Calculated properties

When the fifth transition state in the aqueous cleavage of the Si-N bond of Si(NH2)3-NHSi(OH)3 (a cluster model of silicon nitride) by F⁻ (3 further explicit waters, etchant at 1 mol/L, associative path; at this point: Si-N breaks) is calculated with B3LYP-D4/C-PCM, the length of the Si–N bond to the leaving group is 2.524 Å and the magnitude of the imaginary frequency ν‡ is 111 cm^-1. We ran B3LYP-D4/C-PCM on the second intermediate in the aqueous cleavage of the Si-N bond of Si(NH2)3-NH2 (a cluster model of silicon nitride) by HF2⁻ with NH4⁺ (3 further explicit waters, etchant at 1 mol/L, its parts already together, associative path; at this point: adduct) and found that its length of the Si–N bond to the leaving group is 1.973 Å, its Si–F distance to the incoming group is 1.705 Å and its bond angle between the newly attached and departing groups is 175 degrees. When TS2 (Si–N hydrolysis assisted by NH₃, Si nitride model cluster Si(NH₂)₂(OH)-NHSiH₃, aqueous phase) (3 further explicit waters, etchant at 1 mol/L, associative path; at this point: H transfer) is calculated with B3LYP-D4/C-PCM, the length of the Si–N bond to the leaving group is 1.751 Å and the magnitude of the imaginary frequency ν‡ is 1014 cm^-1. When the second transition state in the aqueous cleavage of the Si-N bond of Si(OH)3-NHSi(OH)3 (a cluster model of silicon nitride) by H3PO4 (3 further explicit waters, etchant at 1 mol/L, associative path; at this point: Si-N breaks) is calculated with B3LYP-D4/C-PCM, the length of the Si–N bond to the leaving group is 2.286 Å and the magnitude of the imaginary frequency ν‡ is 102 cm^-1. When the third transition state in the aqueous cleavage of the Si-N bond of Si(NH2)2-NH in the ring Si(NH2)2NH(SiH2NH) (a cluster model of silicon nitride) by water (helped by H3PO4) (3 further explicit waters, etchant at 1 mol/L, associative path; at this point: 2 H transfers) is calculated with B3LYP-D4/C-PCM, the length of the Si–N bond to the leaving group is 2.041 Å and the magnitude of the imaginary frequency ν‡ is 850 cm^-1. When the first transition state in the aqueous cleavage of the Si-N bond of Si(NHSiH3)F2-NHSiH3 (a cluster model of silicon nitride) by H3PO4 (3 further explicit waters, etchant at 1 mol/L, associative path; at this point: Si-O forms) is calculated with B3LYP-D4/C-PCM, the length of the Si–N bond to the leaving group is 1.695 Å, the magnitude of the imaginary frequency ν‡ is 93 cm^-1, the forming Si–O bond distance is 2.364 Å and the attack angle relative to the bond to the leaving group is 81 degrees. When the first intermediate in the aqueous cleavage of the Si-N bond of Si(NHSiH3)2(NH2)-NH2 (a cluster model of silicon nitride) by water (helped by H2PO4⁻) (3 further explicit waters, etchant at 1 mol/L, associative path; at this point: adduct) is calculated with B3LYP-D4/C-PCM, the length of the Si–N bond to the leaving group is 2.060 Å, the Si–O distance to the incoming group is 1.775 Å and the bond angle between the newly attached and departing groups is 176 degrees. When the first transition state in the aqueous cleavage of the Si-N bond of Si(NH2)3-NH2 (a cluster model of silicon nitride) by HF2⁻ with NH4⁺ (3 further explicit waters, etchant at 1 mol/L, its parts already together, associative path; at this point: Si-F forms) is calculated with B3LYP-D4/C-PCM, the length of the Si–N bond to the leaving group is 1.691 Å, the magnitude of the imaginary frequency ν‡ is 155 cm^-1, the forming Si–F bond distance is 2.378 Å and the attack angle relative to the bond to the leaving group is 78 degrees. We ran B3LYP-D4/C-PCM on the fourth transition state in the aqueous cleavage of the Si-N bond of Si(NHSiH3)2(NH2)-NH2 (a cluster model of silicon nitride) by water (helped by H2PO4⁻) (3 further explicit waters, etchant at 1 mol/L, associative path; at this point: H transfer) and found that its length of the Si–N bond to the leaving group is 1.990 Å and its magnitude of the imaginary frequency ν‡ is 657 cm^-1. When the gas-phase reaction SiCl3(CH2CH2CH3) + Si(NH2)4 → Si(NH2)3(NHSiCl2(CH2CH2CH3)) + HCl (second reactant: a molecular model of an amino group; surface modeled: silicon nitride) is calculated with ωB97X-D3(BJ), the d(Si–N) of the new bond in the first product is 1.70 Å, the Si-N Mayer BO (bond formed, product 1) is 1.24, the net atomic charge on the first product's reaction-site Si from Hirshfeld population analysis is 0.40 e, the new H–Cl bond length in the second product is 1.28 Å and the MBO of the newly formed H–Cl bond in product 2 is 0.99. When the reactant complex of the gas-phase silylation Cu(iPr-amd) + Si2H6 → Cu(SiH3) + SiH3N(C(CH3)(NCH(CH3)2))(CH(CH3)2) (singlet; iPr-amd: N,N'-diisopropylacetamidinate) is calculated with ωB97X-D3(BJ), the distance between the Si and N atoms that become bonded in the reaction is 3.54 Å and the Mayer bond order for the silicon–nitrogen bond established in the course of the reaction is 0.03. When the fourth intermediate in the aqueous cleavage of the Si-N bond of Si(NH2)3-NHSiH3 (a cluster model of silicon nitride) by water (helped by H2SO4) (3 further explicit waters, etchant at 1 mol/L, its parts already together, associative path; at this point: adduct) is calculated with B3LYP-D4/C-PCM, the length of the Si–N bond to the leaving group is 1.773 Å. We ran B3LYP-D4/C-PCM on the first transition state in the aqueous cleavage of the Si-N bond of Si(NH2)3-N(SiH3)2 (a cluster model of silicon nitride) by HO2⁻ (keeping its O-O bond) (3 further explicit waters, etchant at 1 mol/L, associative path; at this point: Si-O forms) and found that its length of the Si–N bond to the leaving group is 1.805 Å, its magnitude of the imaginary frequency ν‡ is 117 cm^-1, its forming Si–O bond distance is 2.357 Å and its attack angle relative to the bond to the leaving group is 175 degrees. We ran B3LYP-D4/C-PCM on the second transition state in the aqueous cleavage of the Si-N bond of Si(NH2)3-NHSiH3 (a cluster model of silicon nitride) by acetic acid (3 further explicit waters, etchant at 1 mol/L, associative path; at this point: 2 H transfers) and found that its length of the Si–N bond to the leaving group is 1.795 Å and its magnitude of the imaginary frequency ν‡ is 529 cm^-1. When the fourth transition state in the aqueous cleavage of the Si-N bond of Si(NH2)F2-NH2 (a cluster model of silicon nitride) by HF2⁻ (3 further explicit waters, etchant at 1 mol/L, associative path; at this point: Si-N breaks) is calculated with B3LYP-D4/C-PCM, the length of the Si–N bond to the leaving group is 2.981 Å and the magnitude of the imaginary frequency ν‡ is 104 cm^-1. We ran B3LYP-D4/C-PCM on the sixth transition state in the aqueous cleavage of the Si-N bond of Si(NH2)2(OH)-NHSiH3 (a cluster model of silicon nitride) by H2F3⁻ (3 further explicit waters, etchant at 1 mol/L, associative path; at this point: Si-N breaks) and found that its length of the Si–N bond to the leaving group is 2.657 Å and its magnitude of the imaginary frequency ν‡ is 114 cm^-1. We ran B3LYP-D4/C-PCM on the first intermediate in the aqueous cleavage of the Si-N bond of Si(NH2)3-N(CH3)SiH3 (a cluster model of SiCN) by F⁻ (3 further explicit waters, etchant at 1 mol/L, associative path; at this point: adduct) and found that its length of the Si–N bond to the leaving group is 1.774 Å, its Si–F distance to the incoming group is 1.827 Å and its bond angle between the newly attached and departing groups is 85 degrees. We ran B3LYP-D4/C-PCM on the third transition state in the aqueous cleavage of the Si-N bond of SiF3-NHSi(OH)3 (a cluster model of silicon nitride) by HF with H3O⁺ (3 further explicit waters, etchant at 1 mol/L, its parts already together, associative path; at this point: Si-O forms and H transfer) and found that its length of the Si–N bond to the leaving group is 1.947 Å, its magnitude of the imaginary frequency ν‡ is 48 cm^-1, its forming Si–O bond distance is 3.211 Å and its attack angle relative to the bond to the leaving group is 73 degrees. We ran B3LYP-D4/C-PCM on the second intermediate in the H₃PO₄-assisted hydrolysis of the Si–N bond of SiF₃-N(SiH₃)₂ (silicon nitride cluster model) in aqueous solution (3 further explicit waters, etchant at 1 mol/L, associative path; at this point: adduct) and found that its length of the Si–N bond to the leaving group is 1.769 Å, its Si–O distance to the incoming group is 1.670 Å and its bond angle between the newly attached and departing groups is 122 degrees. When the first transition state in the aqueous cleavage of the Si-N bond of Si(OH)-NH at a corner of the cage Si4(NH)6, whose other corners bear H (a cluster model of silicon nitride) by HF (3 further explicit waters, etchant at 1 mol/L, associative path; at this point: Si-F forms) is calculated with B3LYP-D4/C-PCM, the length of the Si–N bond to the leaving group is 1.890 Å, the magnitude of the imaginary frequency ν‡ is 106 cm^-1, the forming Si–F bond distance is 2.507 Å and the attack angle relative to the bond to the leaving group is 178 degrees. We ran B3LYP-D4/C-PCM on the first transition state in the aqueous cleavage of the Si-N bond of Si(NH2)3-N(SiH3)2 (a cluster model of silicon nitride) by HF2⁻ with NH4⁺ (3 further explicit waters, etchant at 1 mol/L, its parts already together, associative path; at this point: Si-F forms) and found that its length of the Si–N bond to the leaving group is 1.725 Å, its magnitude of the imaginary frequency ν‡ is 94 cm^-1, its forming Si–F bond distance is 2.420 Å and its attack angle relative to the bond to the leaving group is 78 degrees. We ran B3LYP-D4/C-PCM on the second intermediate in the aqueous cleavage of the Si-N bond of SiH3-NHSiH3 (a cluster model of hydrogen-rich nitride or polysilazane) by F⁻ (3 further explicit waters, etchant at 1 mol/L, associative path; at this point: adduct) and found that its length of the Si–N bond to the leaving group is 2.098 Å, its Si–F distance to the incoming group is 1.727 Å and its bond angle between the newly attached and departing groups is 179 degrees. We ran B3LYP-D4/C-PCM on the second transition state in the aqueous cleavage of the Si-N bond of Si(NH2)2-NH in the ring Si(NH2)2NH(SiH2NH)2 (a cluster model of silicon nitride) by acid hydrolysis with H3O⁺ (3 further explicit waters, etchant at 1 mol/L, associative path; at this point: 2 H transfers) and found that its length of the Si–N bond to the leaving group is 1.774 Å and its magnitude of the imaginary frequency ν‡ is 381 cm^-1. We ran B3LYP-D4/C-PCM on the first transition state in the aqueous cleavage of the Si-N bond of Si(NH2)2F-NHSiH3 (a cluster model of silicon nitride) by acid hydrolysis with H3O⁺ (2 further explicit waters, etchant at 1 mol/L, associative path; at this point: Si-O forms) and found that its length of the Si–N bond to the leaving group is 1.687 Å, its magnitude of the imaginary frequency ν‡ is 75 cm^-1, its forming Si–O bond distance is 2.909 Å and its attack angle relative to the bond to the leaving group is 76 degrees.